DFT results

Within r2SCAN+rVV10, monoclinic Cd₂PbRb₂Te₄ in C2/m is found to have a formation energy from the elements of -0.81 eV atom⁻¹.

Within r2SCAN+SOC, tetragonal Zn₃ZrSc₂ in P4/mmm is found to have a formation energy from the elements of -0.38 eV atom⁻¹.

Within HSE06+D3(BJ), monoclinic SnZrTi₂S₈ in Cm is found to have a formation energy from the elements of -1.34 eV atom⁻¹.

tetragonal Ga₄SbAsBi₂ in I-4 was studied in HSE06, where its formation energy from the elements equals -0.18 eV atom⁻¹.

monoclinic SnLiCsBr₄Cl₂ in C2 was studied in r²SCAN, where its formation energy from the elements equals -1.49 eV atom⁻¹.

orthorhombic AlMoSi in Fdd2 was studied in HSE06, where its formation energy from the elements equals -0.43 eV atom⁻¹.

Within PBEsol, tetragonal CoFeSc₃Mg in I4/mmm is found to have a formation energy from the elements of -0.21 eV atom⁻¹.

monoclinic BaSiSe₃ in C2/m was studied in HSE06, where its formation energy from the elements equals -1.28 eV atom⁻¹.